Ca3Sc4O8 in Cmcm by r2SCAN -> mean atomic volume 12.2 A^3/atom
Fe-Zn-Al compound Fe2ZnAl3 in C2, double counting: fixed, bands: r2scan, kelvin: 600 by r2SCAN+DMFT at 600 K with a fixed double counting -> change in resistivity ρ on lowering the assumed scattering rate from Γ to Γ/10 34 %, S²σ (paramagnetic, DMFT, T = 600 K) 1.6 μW/(cm K²), paramagnetic-state electron thermal conductivity at 600 K from dynamical mean-field theory 11.0 W/m-K
V2C (vanadium carbide) in P-3m1, (01-11) facet by r2SCAN -> surface energy σ 2.65 J/m^2
K2PtCl6-type Cl6Rb2Ti by HSE06 -> computed minimum vertical gap between the valence and conduction bands 3.48 eV, computed fundamental gap including spin–orbit effects 3.43 eV
ScBr2F in Immm, temperature: 300 by r2SCAN+rVV10 -> lattice thermal conductivity along the most conductive direction at 300 K (dispersion-corrected r2SCAN) 9.4 W/m-K, κ_L (avg., isotopically pure, 300 K, r2SCAN-BTE) 6.20 W/m-K, fractional four-phonon contribution to the inverse lifetime of heat-carrying phonons at 300 K from Boltzmann transport theory at the r2SCAN level 19.0 %, phonon mean-free-path at a normalised accumulated thermal conductivity of 0.5 at 300 K (Peierls–Boltzmann equation, r²SCAN) 14.3 nm, lattice thermal conductivity along the a axis at 300 K from the Boltzmann transport equation with r2SCAN 8.29 W/m-K, BTE-calculated b-direction phonon thermal conductivity κ_ph at 300 K in r2SCAN 9.37 W/m-K
AlNOZn in Pca2_1 by r2SCAN -> r2SCAN high-frequency relative permittivity 4.11
Lu-Hf-Au compound LuHfAu4 in P4/mmm by r2SCAN -> bulk elastic modulus 147 GPa
Mo2S6Si in P-3m1 by HSE06 -> computed E_g 1.19 eV
Hf2ZrN2 in R3m by Meep, on r2SCAN -> wire-grid polarizer extinction ratio at 193 nm 30.4 dB, transmittance of the wire-grid polariser at a wavelength of 193 nm 27 %
LaErSc2O6 (lanthanum erbium scandium oxide) in Pmc2_1 by r2SCAN (remark: 4f moments left out) -> magnetic moment per atom 0.00 μB/atom
Mg4N6O6Si6Te in P-43m by r2SCAN -> magnetic moment per atom 0.00 μB/atom
BaIr4Si4 (barium iridium silicide) in I4/m by BEEF-vdW -> magnetic moment per atom 0.00 μB/atom